compound; case; method; remark; result
densified amorphous SiO2; reaction Si-O + HF → Si-F + H-O of one molecule with one Si-O bond, at one 1.65 Å bond picked for a low transition state, with the attacked Si bonded to 4 O, and the leaving O to 2 Si at an angle of 124° to the bond, in the product; r2SCAN+rVV10; the glass is a bond-switching model; "atoms-in-molecules (AIM) charge on the Si undergoing attack 3.28 e; q_Bader(leaving O) -1.49 e; Bader effective charge of the F atom originating from the molecule -0.85 e; transferred-H Bader charge 0.67 e"
amorphous SiCN:H with a hydrogen content of 39 at.% (simulation cell Si36N22C28H54); reaction Si-CH3 + NH3 → Si-NH2 + CH4 of one molecule with one Si-CH3 bond, at the saddle point for cleavage of one 1.86 Å bond selected for a low-lying TS, attacked Si coordinated to 2 N and 2 C, departing C to 3 H and 1 Si at 110°, 111° and 112° relative to that bond; r2SCAN+rVV10; the glass is a bond-switching model; "atoms-in-molecules (AIM) charge on the Si undergoing attack 2.97 e; q_Bader(leaving C) -0.54 e; Bader effective charge of the N atom originating from the molecule -1.50 e; transferred-H Bader charge 0.45 e"
a-SiC:H with 42 at.% H (modeled as Si40C44H60); reaction Si-Si + HF → Si-F + H-Si of one molecule with one Si-Si bond, at one 2.4 Å bond picked as typical, with the attacked Si bonded to 1 H, 1 C and 2 Si, and the leaving Si to 3 C and 1 Si at angles of 89°, 111° and 119° to the bond, before the molecule comes; r2SCAN+rVV10; the glass is a bond-switching model; "atoms-in-molecules (AIM) charge on the Si undergoing attack 1.09 e; q_Bader(leaving Si) 2.21 e"
amorphous organosilicate dielectric (SiCOH) containing one -CH3 group per silicon atom (simulated as Si22C22O33H66); reaction Si-CH3 + HCl → Si-Cl + CH4 of one molecule with one Si-CH3 bond, post-reaction structure, single representative site, starting from Si-C length 1.84 Å, attacked Si coordination 3 O + 1 C, leaving C coordination 3 H + 1 Si, angles at C of 110, 111 and 112 deg to the bond; r2SCAN+rVV10; the glass is a bond-switching model; "atoms-in-molecules (AIM) charge on the Si undergoing attack 3.21 e; Bader effective charge of the Cl atom originating from the molecule -0.77 e"
hybrid organosilica glass (SiCOH) with CH2 substituted for one in four bridging oxygens (simulation cell Si32C16O48H32); reaction Si-O + NH3 → Si-NH2 + H-O of one molecule with one Si-O bond, in the product structure for one 1.62 Å bond of the attacked SiO4 unit, selected for low transition-state energy, the leaving O bridging 2 Si at an angle of 162°; r2SCAN+rVV10; the glass is a bond-switching model; "atoms-in-molecules (AIM) charge on the Si undergoing attack 3.23 e; q_Bader(leaving O) -1.50 e; Bader effective charge of the N atom originating from the molecule -1.67 e; transferred-H Bader charge 0.68 e"
amorphous porous organosilicate (SiCOH) with a 2:3 molar ratio of methyl groups to silicon (Si27C18O45H54 structural model); reaction Si-O + H2O → Si-OH + H-O of one molecule with one Si-O bond, molecule in place ahead of cleavage of one typical 1.62 Å bond, between the attacked Si center with 3 O and 1 C ligands and a leaving O shared by 2 Si at an angle of 141 degrees; r2SCAN+rVV10; the glass is a bond-switching model; "atoms-in-molecules (AIM) charge on the Si undergoing attack 3.15 e; q_Bader(leaving O) -1.64 e; Bader effective charge of the O atom originating from the molecule -1.25 e; transferred-H Bader charge 0.62 e"
amorphous SiOCN with 11% H (modelled as Si40O40N18C10H14); reaction Si-C + H2O → Si-OH + H-C of one molecule with one Si-C bond, at one 1.88 Å bond picked as typical, with the attacked Si bonded to 2 O, 1 N and 1 C, and the leaving C to 2 H and 2 Si at angles of 106°, 106° and 129° to the bond, at the transition state; r2SCAN+rVV10; the glass is a bond-switching model; "atoms-in-molecules (AIM) charge on the Si undergoing attack 3.16 e; q_Bader(leaving C) -1.37 e; Bader effective charge of the O atom originating from the molecule -1.42 e; transferred-H Bader charge 0.57 e"
hydrogenated amorphous silicon nitride (SiN:H) with 20% H (modelled as Si44N62H26); reaction Si-N + NH3 → Si-NH2 + H-N of one molecule with one Si-N bond, at one 1.78 Å bond picked for a low transition state, with the attacked Si bonded to 1 H and 3 N, and the leaving N to 3 Si at angles of 107° and 120° to the bond, in the product; r2SCAN+rVV10; the glass is a bond-switching model; "atoms-in-molecules (AIM) charge on the Si undergoing attack 2.98 e; q_Bader(leaving N) -1.99 e; Bader effective charge of the N atom originating from the molecule -1.64 e; transferred-H Bader charge 0.44 e"